ZrRhAs [Pnma], (010) surface plane, 3.9-Å-thick slab by MS-B86bl → calculated band gap 0.00 eV
AgZn₂AlO₄ [Fmm2] by B3LYP → calculated band gap 2.29 eV
ordered Fr₂PdSb₀.₅As₀.₅ [Amm2] by r2SCAN meta-GGA → calculated band gap 0.00 eV
LaTeSe₂O [P4/nmm], (101) surface plane, 7.9-Å-thick slab by HSE06 hybrid DFT → calculated band gap 0.54 eV
HgSnS [P3m1] by HSE12 → calculated band gap 0.46 eV
SrScAgSSe₂ [Cmcm], (110) surface plane, 3.8-Å-thick slab by HSE06 hybrid DFT → calculated band gap 1.95 eV
Ta2CuPtPd12 [I4/mmm] by HSE06 hybrid DFT → calculated band gap 0.00 eV
YCo₂BGe, (100) slab, ca. 7 Å thick, in the ordered crystal's own setting, outermost Co sites occupied by Pt by HSE06 hybrid DFT → calculated band gap 0.00 eV